## Ru(PF3)3* → Ru(PF3)2* + PF3* on Al/Ru-terminated RuAl(110)
harmonic transition-state theory on RPBE//rev-vdW-DF2 results
log10 of the forward rate constant in s⁻¹ at 200 °C: 12.2
log10 of the forward rate constant in s⁻¹ at 300 °C: 12.3
log10 of the forward rate constant in s⁻¹ at 400 °C: 12.4

## surface reaction CH3CCH(ads) + O(ads) → CH2CCH(ads) + OH(ads) on Ir(100)
harmonic transition-state theory on r2SCAN+rVV10//rev-vdW-DF2 results
remark: the same calculation in rev-vdW-DF2 missed its lab check on barriers
log10 of the site-normalized forward rate constant in s⁻¹ at unit coverages, 200 °C: 2.0
log10 of the site-normalized forward rate constant in s⁻¹ at unit coverages, 300 °C: 3.8
log10 of the site-normalized forward rate constant in s⁻¹ at unit coverages, 400 °C: 5.2
log₁₀(k_−1/s⁻¹), reverse step, per site with θ = 1 for each reacting adsorbate, T = 300 °C: 2.0

## adsorbed AlCl3 → adsorbed AlCl2 + adsorbed Cl on Al/Ni-terminated NiAl(110) bearing 3.0 Me-amd ligands per nm², 1.64 nm² cell, Me-amd: N,N'-dimethylacetamidinate
harmonic transition-state theory on RPBE//rev-vdW-DF2 results
remark: may be too fast, as any rise to the separated fragments isn't counted; the reactant is unbound in this method, so this means little
log10 of the forward rate constant in s⁻¹ at 200 °C: 10.0
log10 of the forward rate constant in s⁻¹ at 300 °C: 10.4
log10 of the forward rate constant in s⁻¹ at 400 °C: 10.7

## dissociation of Rh(CH2CHCH2)(CO)2* into Rh(CO)2* and CH2CHCH2* on the Rh(211) surface precovered with CH2CHCH2 at 1.9 nm⁻², lateral cell area: 1.07 nm²
harmonic transition-state theory on r2SCAN+rVV10//rev-vdW-DF2 results
remark: the same calculation in rev-vdW-DF2 missed its lab check on clean surfaces' barriers; the layer rearranges into a higher form than its reference, and a lower one may exist; the slab's lower magnetic state isn't used; may be too fast, as any rise to the separated fragments isn't counted
log10 of the forward rate constant in s⁻¹ at 200 °C: 12.4
log10 of the forward rate constant in s⁻¹ at 300 °C: 12.5
log10 of the forward rate constant in s⁻¹ at 400 °C: 12.6
log10 of the reactive sticking probability at 300 °C, assuming no blocking by the layer: 0.0

## decomposition of surface-bound MoOF4 to surface-bound MoF4 and O on Mo(110) with 7.1 coadsorbed CH3 per nm², lateral cell area: 1.12 nm²
harmonic transition-state theory on RPBE//rev-vdW-DF2 results
remark: the layer rearranges into a higher form than its reference, and a lower one may exist; may be too fast, as any rise to the separated fragments isn't counted; the reactant is unbound in this method, so this means little
log10 of the forward rate constant in s⁻¹ at 200 °C: 8.7
log10 of the forward rate constant in s⁻¹ at 300 °C: 9.4
log10 of the forward rate constant in s⁻¹ at 400 °C: 9.8

## *Hf(NH3)Br → *Hf(NH3) + *Br on the Hf/N-terminated HfN(100) facet
harmonic transition-state theory on r2SCAN+rVV10//rev-vdW-DF2 results
remark: the same calculation in rev-vdW-DF2 missed its lab check on barriers
log10 of the forward rate constant in s⁻¹ at 200 °C: 6.9
log10 of the forward rate constant in s⁻¹ at 300 °C: 7.8
log10 of the forward rate constant in s⁻¹ at 400 °C: 8.4

## the reaction HCOOH* → HCOO* + H* on Ru(0001) precovered with 4.9 C2H5 per nm², 1.02 nm² cell
harmonic transition-state theory on rev-vdW-DF2 results
remark: this method missed its lab check on clean surfaces' barriers; the layer has a lower arrangement that the search missed; the search may have missed a lower arrangement of the layer
log10 of the forward rate constant in s⁻¹ at 200 °C: 11.2
log10 of the forward rate constant in s⁻¹ at 300 °C: 11.5
log10 of the forward rate constant in s⁻¹ at 400 °C: 11.8
log₁₀(k_−1/s⁻¹), reverse step, per site with θ = 1 for each reacting adsorbate, T = 300 °C: 0.4

## reaction Mo(N(CH3)2)4* → Mo(N(CH3)2)3* + N(CH3)2* on Si-terminated tetragonal MoSi2(112)
harmonic transition-state theory on r2SCAN+rVV10//rev-vdW-DF2 results
remark: the same calculation in rev-vdW-DF2 missed its lab check on barriers; the barrier may be far too high, as the path may not begin at the reactant's lowest pose; no saddle, as the path falls straight to the products; further bonds break past the saddle
log10 of the forward rate constant in s⁻¹ at 200 °C: 9.6
log10 of the forward rate constant in s⁻¹ at 300 °C: 10.2
log10 of the forward rate constant in s⁻¹ at 400 °C: 10.6
log₁₀(k_−1/s⁻¹), reverse step, per site with θ = 1 for each reacting adsorbate, T = 300 °C: -14.4

## the reaction AlI3* + CuI* → AlI4* + Cu* on Al/Cu-terminated θ-CuAl2(101)
harmonic transition-state theory on r2SCAN+rVV10//rev-vdW-DF2 results
remark: the same calculation in rev-vdW-DF2 missed its lab check on barriers; further bonds break past the saddle
log10 of the site-normalized forward rate constant in s⁻¹ at unit coverages, 200 °C: 0.7
log10 of the site-normalized forward rate constant in s⁻¹ at unit coverages, 300 °C: 2.9
log10 of the site-normalized forward rate constant in s⁻¹ at unit coverages, 400 °C: 4.4
log₁₀(k_−1/s⁻¹), reverse step, per site with θ = 1 for each reacting adsorbate, T = 300 °C: 13.1

## reaction Zr(CH3)2Cp2* → Zr(CH3)Cp2* + CH3* on Si-terminated ZrSi2(021) (axes c < a < b)
harmonic transition-state theory on rev-vdW-DF2 results
remark: this method missed its lab check on barriers; the saddle is mainly another motion than the bond's breaking
log10 of the forward rate constant in s⁻¹ at 200 °C: 6.2
log10 of the forward rate constant in s⁻¹ at 300 °C: 7.4
log10 of the forward rate constant in s⁻¹ at 400 °C: 8.2
log₁₀(k_−1/s⁻¹), reverse step, per site with θ = 1 for each reacting adsorbate, T = 300 °C: -2.7
log10 of the reactive sticking coefficient at 300 °C: -1.0

## elementary step *Al(CH3CH(CH2)CH3)2F → *Al(CH3CH(CH2)CH3)F + *CH3CH(CH2)CH3 over the Al-terminated Ni2Al3 (10-11) facet
harmonic transition-state theory on RPBE//rev-vdW-DF2 results
log10 of the forward rate constant in s⁻¹ at 200 °C: 6.9
log10 of the forward rate constant in s⁻¹ at 300 °C: 7.8
log10 of the forward rate constant in s⁻¹ at 400 °C: 8.5
log₁₀(k_−1/s⁻¹), reverse step, per site with θ = 1 for each reacting adsorbate, T = 300 °C: 4.6
log10 of the reactive sticking coefficient at 300 °C: -3.7

## reaction IrCl(CO)3* → Ir(CO)3* + Cl* on Al/Ir-terminated IrAl(110) precovered with 5.9 Cl per nm², lateral cell area: 1.02 nm²
harmonic transition-state theory on optB88-vdW//rev-vdW-DF2 results
remark: the same calculation in rev-vdW-DF2 missed its lab check on clean surfaces' barriers; the layer rearranges into a higher form than its reference, and a lower one may exist; an adsorbed state may be short-lived; the barrier may be far too high, as the top wasn't joined to the reactant; no saddle, as the path falls straight to the products; may be too fast, as any rise to the separated fragments isn't counted
log10 of the forward rate constant in s⁻¹ at 200 °C: 6.6
log10 of the forward rate constant in s⁻¹ at 300 °C: 7.8
log10 of the forward rate constant in s⁻¹ at 400 °C: 8.6